Relaxed structures from a DFT study of Fe on Ta's site at the 1/2⟨111⟩ screw dislocation in Ta (Im-3m)

They can include metastable forms and reference structures, such as a clean host or a free molecule. Learned potentials proposed many of the starting structures, and made any amorphous part.

The defect in the dipole's cell (FeTa404), relaxed in PBEsol with the first 222 atoms held:
405
Lattice="20.1175 -20.9409 1.3583 20.1175 20.9409 -1.3583 0 0 8.5265" pbc="T T T"
Ta 20.804 17.443 -1.094
Ta 11.43 10.471 -0.601
Ta 15.443 8.143 -0.408
Ta 23.48 12.792 -0.355
Ta 19.458 5.823 -0.274
Ta 19.456 10.471 -0.34
Ta 19.46 15.12 -0.248
Ta 6.075 5.815 -0.018
Ta 15.485 -1.178 0.117
Ta 10.098 3.543 0.249
Ta 4.705 -1.177 0.336
Ta 10.095 8.146 0.263
Ta 11.452 -3.509 0.509
Ta 14.115 5.815 0.529
Ta 14.104 10.471 0.475
Ta 26.17 12.791 0.496
Ta 11.443 -8.153 0.598
Ta 18.118 8.146 0.607
Ta 22.138 10.472 0.596
Ta 18.118 12.797 0.62
Ta 8.746 1.156 0.714
Ta 4.737 3.485 0.741
Ta 22.138 15.115 0.682
Ta 18.129 3.491 0.756
Ta 7.401 -5.836 0.891
Ta 14.124 1.143 0.868
Ta 18.154 -1.172 1.024
Ta 8.749 5.826 1.104
Ta 18.168 -5.827 1.238
Ta 3.366 -3.504 1.169
Ta 7.351 -1.213 1.179
Ta 22.187 -12.796 1.279
Ta 18.167 -10.471 1.303
Ta 22.187 -8.145 1.292
Ta 14.141 -3.52 1.258
Ta 26.201 -10.47 1.424
Ta 14.135 -8.151 1.41
Ta 12.771 8.145 1.365
Ta 3.385 1.16 1.489
Ta 12.771 3.489 1.484
Ta 16.779 10.472 1.513
Ta 10.095 -5.832 1.634
Ta 10.096 -1.192 1.639
Ta 16.785 5.818 1.579
Ta 20.797 8.15 1.568
Ta 20.796 12.794 1.581
Ta 24.825 15.109 1.56
Ta 20.804 17.443 1.748
Ta 16.803 1.158 1.829
Ta 7.421 3.49 1.853
Ta 6.049 -3.521 2.023
Ta 20.845 -15.119 2.147
Ta 16.823 -3.507 2.117
Ta 12.84 -1.213 2.105
Ta 20.849 -10.471 2.239
Ta 20.847 -5.822 2.173
Ta 11.442 5.825 2.249
Ta 11.43 10.471 2.241
Ta 24.862 -12.799 2.291
Ta 16.826 -8.151 2.261
Ta 2.035 -1.172 2.281
Ta 12.789 -5.837 2.379
Ta 6.066 1.143 2.444
Ta 15.443 8.143 2.435
Ta 28.875 -10.47 2.5
Ta 19.456 10.471 2.502
Ta 23.48 12.792 2.488
Ta 11.444 1.152 2.59
Ta 15.453 3.483 2.594
Ta 19.458 5.823 2.568
Ta 19.46 15.12 2.594
Ta 8.746 -8.153 2.663
Ta 8.739 -3.509 2.764
Ta 6.075 5.815 2.825
Ta 19.502 -3.498 3.03
Ta 15.485 -1.178 2.959
Ta 23.519 -15.124 3.134
Ta 10.098 3.543 3.091
Ta 10.095 8.146 3.105
Ta 19.509 -12.793 3.16
Ta 23.526 -10.471 3.228
Ta 19.508 -8.149 3.173
Ta 15.482 -5.833 3.197
Ta 4.705 -1.177 3.178
Ta 14.104 10.471 3.317
Ta 26.17 12.791 3.339
Ta 27.534 -12.796 3.361
Ta 11.443 -8.153 3.44
Ta 11.452 -3.509 3.352
Ta 14.115 5.815 3.371
Ta 18.118 8.146 3.449
Ta 22.138 10.472 3.438
Ta 18.118 12.796 3.462
Ta 22.138 15.115 3.524
Ta 8.746 1.156 3.556
Ta 4.737 3.485 3.583
Ta 18.129 3.491 3.598
Ta 7.401 -5.836 3.733
Ta 14.124 1.143 3.71
Ta 22.175 -17.45 3.944
Ta 18.154 -1.172 3.866
Ta 8.749 5.826 3.946
Ta 3.366 -3.504 4.011
Ta 7.351 -1.213 4.021
Ta 22.187 -12.796 4.121
Ta 18.167 -10.471 4.145
Ta 22.187 -8.145 4.134
Ta 18.168 -5.827 4.08
Ta 14.141 -3.52 4.1
Ta 12.771 8.145 4.207
Ta 26.201 -10.47 4.266
Ta 14.135 -8.151 4.252
Ta 3.385 1.16 4.331
Ta 12.771 3.489 4.326
Ta 16.785 5.818 4.422
Ta 20.797 8.15 4.41
Ta 16.779 10.472 4.355
Ta 20.796 12.794 4.423
Ta 24.825 15.109 4.402
Ta 10.095 -5.832 4.476
Ta 10.096 -1.192 4.481
Ta 20.804 17.443 4.59
Ta 16.803 1.158 4.671
Ta 7.421 3.49 4.695
Ta 6.049 -3.521 4.865
Ta 12.84 -1.213 4.947
Ta 20.845 -15.119 4.989
Ta 20.846 -5.822 5.015
Ta 16.823 -3.507 4.959
Ta 24.862 -12.799 5.134
Ta 20.849 -10.471 5.081
Ta 16.826 -8.151 5.103
Ta 2.035 -1.172 5.123
Ta 11.441 5.825 5.091
Ta 11.43 10.471 5.083
Ta 12.789 -5.837 5.221
Ta 28.875 -10.47 5.342
Ta 6.066 1.143 5.286
Ta 15.443 8.143 5.277
Ta 19.456 10.471 5.344
Ta 23.48 12.792 5.33
Ta 11.444 1.152 5.432
Ta 15.453 3.483 5.436
Ta 19.458 5.823 5.41
Ta 19.46 15.12 5.436
Ta 8.746 -8.153 5.505
Ta 8.739 -3.509 5.606
Ta 6.075 5.815 5.667
Ta 15.485 -1.178 5.801
Ta 19.502 -3.498 5.872
Ta 10.098 3.543 5.934
Ta 10.094 8.146 5.947
Ta 23.519 -15.124 5.976
Ta 19.509 -12.793 6.002
Ta 19.508 -8.149 6.015
Ta 15.482 -5.833 6.039
Ta 4.705 -1.177 6.02
Ta 23.526 -10.471 6.07
Ta 27.534 -12.796 6.204
Ta 11.452 -3.509 6.194
Ta 14.115 5.815 6.213
Ta 14.104 10.471 6.159
Ta 26.17 12.791 6.181
Ta 11.443 -8.153 6.282
Ta 18.118 8.146 6.291
Ta 22.138 10.472 6.28
Ta 18.118 12.796 6.304
Ta 8.746 1.156 6.398
Ta 4.736 3.485 6.425
Ta 18.129 3.491 6.441
Ta 22.138 15.115 6.365
Ta 7.401 -5.836 6.575
Ta 14.124 1.143 6.553
Ta 18.154 -1.172 6.708
Ta 22.175 -17.45 6.786
Ta 8.749 5.826 6.788
Ta 18.168 -5.827 6.922
Ta 3.366 -3.504 6.854
Ta 14.141 -3.52 6.942
Ta 7.351 -1.213 6.863
Ta 22.187 -12.796 6.963
Ta 18.167 -10.471 6.987
Ta 22.187 -8.145 6.976
Ta 12.771 8.145 7.049
Ta 26.201 -10.47 7.108
Ta 14.135 -8.151 7.094
Ta 3.385 1.16 7.173
Ta 12.771 3.489 7.168
Ta 16.779 10.472 7.197
Ta 24.825 15.109 7.244
Ta 10.095 -5.832 7.318
Ta 10.096 -1.192 7.323
Ta 16.785 5.818 7.263
Ta 20.797 8.15 7.252
Ta 20.796 12.794 7.264
Ta 16.803 1.158 7.513
Ta 7.421 3.49 7.536
Ta 6.049 -3.521 7.707
Ta 20.845 -15.119 7.831
Ta 16.823 -3.507 7.802
Ta 12.839 -1.213 7.789
Ta 20.849 -10.471 7.924
Ta 16.826 -8.151 7.946
Ta 20.847 -5.822 7.858
Ta 11.442 5.825 7.933
Ta 24.862 -12.799 7.976
Ta 2.035 -1.172 7.965
Ta 12.789 -5.837 8.063
Ta 6.066 1.143 8.128
Ta 28.875 -10.47 8.185
Ta 8.746 -8.153 8.347
Ta 11.444 1.152 8.274
Ta 15.453 3.483 8.277
Ta 8.739 -3.509 8.448
Ta 19.502 -3.498 8.715
Ta 23.519 -15.124 8.819
Ta 19.508 -12.793 8.845
Ta 23.526 -10.471 8.913
Ta 19.508 -8.149 8.858
Ta 15.482 -5.833 8.882
Ta 27.534 -12.796 9.046
Ta 22.175 -17.45 9.629
Ta 27.519 10.467 -0.531
Ta 23.484 8.147 -0.361
Ta 15.442 12.803 -0.395
Ta 23.493 3.502 -0.209
Ta 19.48 1.164 -0.062
Ta 34.23 3.5 -0.131
Ta 19.473 19.779 -0.015
Ta 23.515 -1.154 0.078
Ta 30.212 5.812 0.281
Ta 27.548 -3.472 0.411
Ta 36.899 -1.152 0.393
Fe 30.084 1.277 0.433
Ta 27.537 -8.139 0.535
Ta 26.176 8.146 0.491
Ta 32.786 1.227 0.65
Ta 26.192 3.499 0.652
Ta 22.143 5.824 0.665
Ta 31.556 -5.813 0.792
Ta 18.122 17.458 0.789
Ta 22.161 1.172 0.882
Ta 26.203 -1.135 1.04
Ta 32.898 5.825 1.013
Ta 22.181 -3.487 1.147
Ta 35.552 -3.471 1.147
Ta 31.494 -1.102 1.128
Ta 18.162 -15.118 1.214
Ta 28.864 8.145 1.306
Ta 14.13 -12.796 1.406
Ta 26.195 -5.809 1.368
Ta 28.897 3.462 1.384
Ta 12.77 12.8 1.377
Ta 35.56 1.182 1.529
Ta 24.831 5.828 1.548
Ta 24.826 10.469 1.48
Ta 10.094 -10.474 1.631
Ta 30.212 -8.139 1.635
Ta 16.785 15.128 1.604
Ta 30.218 -3.51 1.65
Ta 20.808 3.498 1.714
Ta 24.829 1.176 1.796
Ta 20.825 -19.778 1.903
Ta 34.229 -5.808 1.911
Ta 20.834 -1.163 1.968
Ta 31.56 3.516 2.029
Ta 16.808 -17.443 2.077
Ta 31.559 8.143 2.086
Ta 24.862 -3.48 2.153
Ta 28.85 -1.133 2.162
Ta 34.204 -1.125 2.249
Ta 16.822 -12.796 2.253
Ta 24.864 -8.141 2.308
Ta 27.517 10.468 2.311
Ta 12.787 -10.474 2.432
Ta 38.26 1.172 2.446
Ta 27.527 5.815 2.36
Ta 15.442 12.801 2.447
Ta 28.868 -5.814 2.49
Ta 23.483 8.149 2.481
Ta 23.489 3.506 2.632
Ta 27.452 1.211 2.676
Ta 34.252 3.52 2.704
Ta 19.479 1.164 2.78
Ta 19.475 19.776 2.825
Ta 32.887 -3.479 2.877
Ta 23.511 -1.155 2.924
Ta 19.496 -17.445 2.988
Ta 30.206 1.198 3.079
Ta 30.208 5.82 3.125
Ta 15.474 -15.114 3.177
Ta 23.522 -5.816 3.163
Ta 36.908 -1.151 3.227
Ta 15.479 -10.473 3.263
Ta 27.538 -3.483 3.261
Ta 26.175 8.145 3.333
Ta 27.537 -8.141 3.377
Ta 32.959 1.212 3.497
Ta 26.173 3.519 3.499
Ta 22.141 5.826 3.505
Ta 31.557 -5.814 3.633
Ta 18.128 17.452 3.633
Ta 22.155 1.174 3.728
Ta 26.194 -1.14 3.888
Ta 32.901 5.829 3.866
Ta 22.18 -3.488 3.988
Ta 35.568 -3.478 3.988
Ta 31.545 -1.146 3.971
Ta 18.163 -15.116 4.055
Ta 28.866 8.148 4.144
Ta 14.135 -12.791 4.249
Ta 26.195 -5.81 4.211
Ta 28.869 3.493 4.239
Ta 12.769 12.799 4.22
Ta 24.827 10.469 4.322
Ta 35.601 1.177 4.379
Ta 24.826 5.832 4.392
Ta 16.785 15.126 4.447
Ta 10.094 -10.475 4.472
Ta 30.212 -8.141 4.477
Ta 30.207 -3.528 4.491
Ta 24.828 1.18 4.644
Ta 20.804 3.499 4.558
Ta 20.825 -19.778 4.745
Ta 34.23 -5.811 4.755
Ta 20.832 -1.164 4.811
Ta 16.824 -17.437 4.919
Ta 31.556 3.481 4.864
Ta 31.559 8.147 4.93
Ta 24.856 -3.479 4.994
Ta 28.89 -1.12 5.011
Ta 16.825 -12.791 5.096
Ta 24.863 -8.141 5.149
Ta 34.236 -1.148 5.1
Ta 27.522 5.832 5.205
Ta 27.518 10.469 5.154
Ta 12.789 -10.472 5.275
Ta 28.867 -5.816 5.334
Ta 38.272 1.171 5.286
Ta 23.481 8.151 5.323
Ta 15.442 12.801 5.289
Ta 27.493 1.209 5.514
Ta 23.484 3.506 5.475
Ta 34.263 3.526 5.546
Ta 19.48 1.163 5.622
Ta 32.887 -3.488 5.713
Ta 19.471 19.777 5.669
Ta 19.502 -17.442 5.83
Ta 23.514 -1.151 5.768
Ta 15.481 -15.109 6.021
Ta 23.522 -5.815 6.006
Ta 30.219 5.816 5.964
Ta 15.48 -10.473 6.106
Ta 27.538 -3.48 6.096
Ta 36.914 -1.16 6.074
Ta 27.536 -8.142 6.219
Ta 30.192 1.206 6.164
Ta 26.172 8.148 6.175
Ta 32.989 1.206 6.327
Ta 26.175 3.51 6.338
Ta 22.141 5.826 6.349
Ta 31.556 -5.817 6.477
Ta 18.123 17.454 6.474
Ta 22.162 1.173 6.567
Ta 26.209 -1.134 6.735
Ta 32.9 5.814 6.707
Ta 22.184 -3.485 6.831
Ta 35.557 -3.478 6.833
Ta 31.563 -1.164 6.812
Ta 18.165 -15.116 6.9
Ta 28.866 8.142 6.987
Ta 14.131 -12.796 7.091
Ta 26.195 -5.811 7.055
Ta 28.849 3.515 7.08
Ta 12.77 12.801 7.062
Ta 35.596 1.174 7.228
Ta 24.83 5.826 7.234
Ta 24.826 10.469 7.164
Ta 10.095 -10.475 7.316
Ta 30.212 -8.14 7.319
Ta 30.197 -3.519 7.333
Ta 16.783 15.13 7.288
Ta 20.808 3.497 7.399
Ta 24.851 1.179 7.491
Ta 20.826 -19.778 7.588
Ta 34.228 -5.81 7.599
Ta 20.833 -1.162 7.652
Ta 31.512 3.452 7.724
Ta 16.817 -17.438 7.762
Ta 24.866 -3.477 7.835
Ta 31.561 8.144 7.767
Ta 16.822 -12.794 7.938
Ta 28.895 -1.115 7.855
Ta 24.864 -8.14 7.992
Ta 34.2 -1.125 7.952
Ta 12.789 -10.472 8.116
Ta 38.258 1.169 8.133
Ta 27.523 5.825 8.054
Ta 28.868 -5.815 8.177
Ta 27.577 1.206 8.365
Ta 32.871 -3.471 8.566
Ta 19.497 -17.444 8.674
Ta 23.523 -5.814 8.848
Ta 15.473 -15.115 8.865
Ta 15.48 -10.473 8.948

The defect in the dipole's cell (FeTa404), relaxed in PBEsol with the first 222 atoms held:
405
Lattice="20.1175 -20.9409 1.3583 20.1175 20.9409 -1.3583 0 0 8.5265" pbc="T T T"
Ta 11.43 10.471 -0.601
Ta 15.443 8.143 -0.408
Ta 23.479 8.151 -0.363
Ta 23.48 12.792 -0.355
Ta 19.458 5.823 -0.274
Ta 19.456 10.471 -0.34
Ta 19.476 1.164 -0.065
Ta 6.075 5.815 -0.018
Ta 15.485 -1.178 0.117
Ta 10.098 3.543 0.249
Ta 4.705 -1.177 0.336
Ta 10.095 8.146 0.263
Ta 11.452 -3.509 0.509
Ta 14.115 5.815 0.529
Ta 14.104 10.471 0.475
Ta 26.17 12.791 0.496
Ta 11.443 -8.153 0.598
Ta 18.118 8.146 0.607
Ta 22.138 10.472 0.596
Ta 8.746 1.156 0.714
Ta 4.737 3.485 0.741
Ta 22.137 5.828 0.661
Ta 22.138 15.115 0.682
Ta 18.129 3.491 0.756
Ta 7.401 -5.836 0.891
Ta 14.124 1.143 0.868
Ta 18.154 -1.172 1.024
Ta 22.176 -3.49 1.143
Ta 8.749 5.826 1.104
Ta 18.168 -5.827 1.238
Ta 3.366 -3.504 1.169
Ta 7.351 -1.213 1.179
Ta 22.187 -12.796 1.279
Ta 22.187 -8.145 1.292
Ta 14.141 -3.52 1.258
Ta 26.201 -10.47 1.424
Ta 14.135 -8.151 1.41
Ta 12.771 8.145 1.365
Ta 12.771 3.489 1.484
Ta 16.779 10.472 1.513
Ta 24.824 10.471 1.48
Ta 10.095 -5.832 1.634
Ta 10.096 -1.192 1.639
Ta 16.785 5.818 1.579
Ta 20.797 8.15 1.568
Ta 20.796 12.794 1.581
Ta 24.825 15.109 1.56
Ta 20.803 3.499 1.711
Ta 16.803 1.158 1.829
Ta 7.421 3.49 1.853
Ta 6.049 -3.521 2.023
Ta 20.829 -1.164 1.964
Ta 16.823 -3.507 2.117
Ta 12.84 -1.213 2.105
Ta 20.849 -10.471 2.239
Ta 20.847 -5.822 2.173
Ta 11.442 5.825 2.249
Ta 11.43 10.471 2.241
Ta 24.862 -12.799 2.291
Ta 16.826 -8.151 2.261
Ta 24.862 -8.143 2.306
Ta 12.789 -5.837 2.379
Ta 6.066 1.143 2.444
Ta 15.443 8.143 2.435
Ta 28.875 -10.47 2.5
Ta 23.479 8.151 2.48
Ta 19.456 10.471 2.502
Ta 23.48 12.792 2.488
Ta 11.444 1.152 2.59
Ta 15.453 3.483 2.594
Ta 19.458 5.823 2.568
Ta 8.746 -8.153 2.663
Ta 8.739 -3.509 2.764
Ta 19.476 1.164 2.777
Ta 6.075 5.815 2.825
Ta 19.502 -3.498 3.03
Ta 15.485 -1.178 2.959
Ta 23.519 -15.124 3.134
Ta 10.098 3.543 3.091
Ta 10.095 8.146 3.105
Ta 23.526 -10.471 3.228
Ta 19.508 -8.149 3.173
Ta 15.482 -5.833 3.197
Ta 23.52 -5.817 3.162
Ta 4.705 -1.177 3.178
Ta 14.104 10.471 3.317
Ta 26.17 12.791 3.339
Ta 27.534 -12.796 3.361
Ta 11.443 -8.153 3.44
Ta 11.452 -3.509 3.352
Ta 14.115 5.815 3.371
Ta 18.118 8.146 3.449
Ta 22.138 10.472 3.438
Ta 22.137 5.828 3.503
Ta 22.138 15.115 3.524
Ta 8.746 1.156 3.556
Ta 4.737 3.485 3.583
Ta 18.129 3.491 3.598
Ta 7.401 -5.836 3.733
Ta 14.124 1.143 3.71
Ta 18.154 -1.172 3.866
Ta 8.749 5.826 3.946
Ta 3.366 -3.504 4.011
Ta 22.176 -3.49 3.985
Ta 7.351 -1.213 4.021
Ta 22.187 -12.796 4.121
Ta 22.187 -8.145 4.134
Ta 18.168 -5.827 4.08
Ta 14.141 -3.52 4.1
Ta 12.771 8.145 4.207
Ta 26.201 -10.47 4.266
Ta 14.135 -8.151 4.252
Ta 12.771 3.489 4.326
Ta 24.824 10.471 4.322
Ta 16.785 5.818 4.422
Ta 20.797 8.15 4.41
Ta 16.779 10.472 4.355
Ta 20.796 12.794 4.423
Ta 24.825 15.109 4.402
Ta 10.095 -5.832 4.476
Ta 10.096 -1.192 4.481
Ta 20.803 3.499 4.553
Ta 16.803 1.158 4.671
Ta 7.421 3.49 4.695
Ta 20.829 -1.164 4.806
Ta 6.049 -3.521 4.865
Ta 12.84 -1.213 4.947
Ta 20.846 -5.822 5.015
Ta 16.823 -3.507 4.959
Ta 24.862 -12.799 5.134
Ta 20.849 -10.471 5.081
Ta 16.826 -8.151 5.103
Ta 24.862 -8.143 5.149
Ta 11.441 5.825 5.091
Ta 11.43 10.471 5.083
Ta 12.789 -5.837 5.221
Ta 28.875 -10.47 5.342
Ta 6.066 1.143 5.286
Ta 15.443 8.143 5.277
Ta 23.479 8.151 5.322
Ta 19.456 10.471 5.344
Ta 23.48 12.792 5.33
Ta 11.444 1.152 5.432
Ta 15.453 3.483 5.436
Ta 19.458 5.823 5.41
Ta 8.746 -8.153 5.505
Ta 8.739 -3.509 5.606
Ta 19.476 1.164 5.619
Ta 6.075 5.815 5.667
Ta 15.485 -1.178 5.801
Ta 19.502 -3.498 5.872
Ta 10.098 3.543 5.934
Ta 10.094 8.146 5.947
Ta 23.519 -15.124 5.976
Ta 19.508 -8.149 6.015
Ta 15.482 -5.833 6.039
Ta 23.52 -5.817 6.004
Ta 4.705 -1.177 6.02
Ta 23.526 -10.471 6.07
Ta 27.534 -12.796 6.204
Ta 11.452 -3.509 6.194
Ta 14.115 5.815 6.213
Ta 14.104 10.471 6.159
Ta 26.17 12.791 6.181
Ta 11.443 -8.153 6.282
Ta 22.137 5.828 6.345
Ta 18.118 8.146 6.291
Ta 22.138 10.472 6.28
Ta 8.746 1.156 6.398
Ta 4.736 3.485 6.425
Ta 18.129 3.491 6.441
Ta 22.138 15.115 6.365
Ta 7.401 -5.836 6.575
Ta 14.124 1.143 6.553
Ta 18.154 -1.172 6.708
Ta 22.176 -3.49 6.827
Ta 8.749 5.826 6.788
Ta 18.168 -5.827 6.922
Ta 3.366 -3.504 6.854
Ta 14.141 -3.52 6.942
Ta 7.351 -1.213 6.863
Ta 22.187 -12.796 6.963
Ta 22.187 -8.145 6.976
Ta 12.771 8.145 7.049
Ta 26.201 -10.47 7.108
Ta 14.135 -8.151 7.094
Ta 12.771 3.489 7.168
Ta 16.779 10.472 7.197
Ta 24.824 10.471 7.163
Ta 24.825 15.109 7.244
Ta 10.095 -5.832 7.318
Ta 10.096 -1.192 7.323
Ta 16.785 5.818 7.263
Ta 20.797 8.15 7.252
Ta 20.796 12.794 7.264
Ta 20.803 3.499 7.395
Ta 16.803 1.158 7.513
Ta 7.421 3.49 7.536
Ta 20.829 -1.164 7.649
Ta 6.049 -3.521 7.707
Ta 16.823 -3.507 7.802
Ta 12.839 -1.213 7.789
Ta 20.849 -10.471 7.924
Ta 16.826 -8.151 7.946
Ta 20.847 -5.822 7.858
Ta 11.442 5.825 7.933
Ta 24.862 -12.799 7.976
Ta 24.862 -8.143 7.991
Ta 12.789 -5.837 8.063
Ta 6.066 1.143 8.128
Ta 28.875 -10.47 8.185
Ta 8.746 -8.153 8.347
Ta 11.444 1.152 8.274
Ta 15.453 3.483 8.277
Ta 8.739 -3.509 8.448
Ta 19.502 -3.498 8.715
Ta 23.519 -15.124 8.819
Ta 23.52 -5.817 8.846
Ta 23.526 -10.471 8.913
Ta 19.508 -8.149 8.858
Ta 15.482 -5.833 8.882
Ta 27.534 -12.796 9.046
Ta 20.801 17.446 -1.097
Ta 27.518 10.47 -0.531
Ta 15.441 12.804 -0.393
Ta 23.49 3.505 -0.216
Ta 19.458 15.124 -0.248
Ta 34.208 3.447 -0.09
Ta 19.468 19.781 -0.012
Ta 30.366 1.225 0.267
Ta 30.219 5.821 0.265
Ta 27.556 -3.471 0.414
Ta 36.902 -1.148 0.402
Ta 27.536 -8.139 0.533
Ta 26.173 8.148 0.489
Ta 26.181 3.512 0.644
Ta 18.117 12.799 0.62
Fe 33.052 1.269 0.718
Ta 31.557 -5.807 0.792
Ta 18.119 17.458 0.797
Ta 22.157 1.171 0.876
Ta 26.207 -1.133 1.03
Ta 32.904 5.815 1.015
Ta 18.155 -15.122 1.219
Ta 35.563 -3.47 1.159
Ta 31.665 -1.037 1.177
Ta 18.166 -10.475 1.305
Ta 28.867 8.151 1.299
Ta 14.134 -12.799 1.405
Ta 26.199 -5.806 1.368
Ta 28.882 3.501 1.391
Ta 12.77 12.801 1.377
Ta 3.382 1.16 1.486
Ta 35.509 1.173 1.526
Ta 24.828 5.83 1.544
Ta 10.097 -10.473 1.628
Ta 30.213 -8.137 1.634
Ta 30.244 -3.488 1.63
Ta 16.786 15.126 1.608
Ta 20.798 17.447 1.745
Ta 24.826 1.177 1.784
Ta 20.821 -19.778 1.903
Ta 34.231 -5.805 1.915
Ta 31.604 3.467 1.956
Ta 16.798 -17.451 2.088
Ta 20.838 -15.124 2.147
Ta 24.864 -3.478 2.146
Ta 28.904 -1.126 2.14
Ta 31.559 8.146 2.08
Ta 16.82 -12.798 2.258
Ta 2.031 -1.17 2.279
Ta 34.246 -1.136 2.307
Ta 27.517 10.47 2.311
Ta 12.79 -10.475 2.432
Ta 38.243 1.173 2.447
Ta 27.523 5.833 2.362
Ta 15.442 12.8 2.449
Ta 28.875 -5.806 2.484
Ta 23.484 3.507 2.625
Ta 19.459 15.122 2.594
Ta 27.45 1.21 2.655
Ta 34.26 3.525 2.739
Ta 19.468 19.781 2.826
Ta 32.888 -3.47 2.881
Ta 23.507 -1.159 2.914
Ta 19.489 -17.449 2.992
Ta 30.164 1.203 3.133
Ta 30.216 5.822 3.101
Ta 15.473 -15.118 3.181
Ta 19.505 -12.798 3.162
Ta 27.549 -3.478 3.248
Ta 36.899 -1.146 3.243
Ta 15.48 -10.475 3.263
Ta 26.172 8.151 3.33
Ta 27.537 -8.139 3.374
Ta 32.92 1.204 3.457
Ta 26.165 3.522 3.489
Ta 18.117 12.798 3.463
Ta 31.558 -5.821 3.63
Ta 18.125 17.456 3.641
Ta 22.153 1.171 3.719
Ta 22.169 -17.452 3.942
Ta 26.184 -1.146 3.876
Ta 32.897 5.819 3.855
Ta 35.568 -3.482 4.009
Ta 31.552 -1.144 4.009
Ta 18.157 -15.123 4.061
Ta 18.166 -10.474 4.147
Ta 28.866 8.151 4.142
Ta 14.132 -12.801 4.25
Ta 26.194 -5.812 4.208
Ta 28.851 3.52 4.243
Ta 12.77 12.798 4.221
Ta 3.381 1.16 4.328
Ta 35.562 1.175 4.385
Ta 24.824 5.832 4.386
Ta 16.785 15.13 4.45
Ta 10.094 -10.471 4.47
Ta 30.21 -8.145 4.474
Ta 30.213 -3.537 4.476
Ta 24.823 1.178 4.632
Ta 20.799 17.445 4.588
Ta 20.819 -19.778 4.745
Ta 34.229 -5.815 4.755
Ta 31.567 3.481 4.82
Ta 16.807 -17.448 4.931
Ta 31.561 8.148 4.918
Ta 20.84 -15.123 4.988
Ta 24.855 -3.482 4.989
Ta 28.86 -1.151 4.991
Ta 16.823 -12.796 5.103
Ta 2.032 -1.171 5.121
Ta 34.216 -1.128 5.139
Ta 27.516 5.836 5.207
Ta 27.518 10.47 5.153
Ta 12.789 -10.476 5.273
Ta 28.865 -5.821 5.326
Ta 38.259 1.17 5.294
Ta 15.442 12.801 5.292
Ta 19.459 15.121 5.437
Ta 27.473 1.215 5.494
Ta 23.481 3.507 5.469
Ta 34.236 3.49 5.579
Ta 32.892 -3.497 5.719
Ta 19.466 19.782 5.669
Ta 19.494 -17.446 5.834
Ta 23.505 -1.156 5.758
Ta 30.21 5.83 5.942
Ta 15.473 -15.117 6.03
Ta 19.507 -12.795 6.005
Ta 30.216 1.18 5.96
Ta 15.48 -10.473 6.105
Ta 27.533 -3.484 6.094
Ta 36.901 -1.155 6.088
Ta 27.534 -8.142 6.216
Ta 26.171 8.15 6.174
Ta 26.168 3.519 6.332
Ta 18.118 12.798 6.304
Ta 31.558 -5.826 6.473
Ta 32.928 1.19 6.507
Ta 18.123 17.455 6.479
Ta 22.157 1.172 6.561
Ta 26.197 -1.135 6.722
Ta 32.904 5.812 6.701
Ta 22.172 -17.451 6.784
Ta 35.563 -3.473 6.849
Ta 31.546 -1.199 6.837
Ta 18.16 -15.118 6.904
Ta 18.165 -10.475 6.99
Ta 28.863 8.153 6.984
Ta 14.134 -12.798 7.092
Ta 26.192 -5.81 7.052
Ta 28.872 3.502 7.081
Ta 12.77 12.802 7.063
Ta 3.382 1.16 7.171
Ta 35.604 1.18 7.225
Ta 24.827 5.831 7.23
Ta 10.095 -10.471 7.312
Ta 30.212 -8.143 7.319
Ta 30.198 -3.554 7.314
Ta 16.785 15.13 7.292
Ta 24.842 1.179 7.473
Ta 20.824 -19.777 7.585
Ta 34.23 -5.807 7.601
Ta 31.574 3.513 7.651
Ta 16.804 -17.442 7.77
Ta 20.84 -15.123 7.833
Ta 24.863 -3.476 7.832
Ta 28.905 -1.125 7.841
Ta 31.559 8.141 7.762
Ta 16.819 -12.801 7.942
Ta 2.031 -1.171 7.964
Ta 34.224 -1.089 8.001
Ta 27.525 5.832 8.048
Ta 12.789 -10.478 8.117
Ta 38.258 1.171 8.143
Ta 28.865 -5.819 8.174
Ta 27.531 1.217 8.34
Ta 32.891 -3.461 8.57
Ta 23.513 -1.155 8.597
Ta 19.488 -17.446 8.676
Ta 19.505 -12.797 8.847
Ta 15.466 -15.132 8.877
Ta 15.48 -10.475 8.948
Ta 22.169 -17.451 9.627
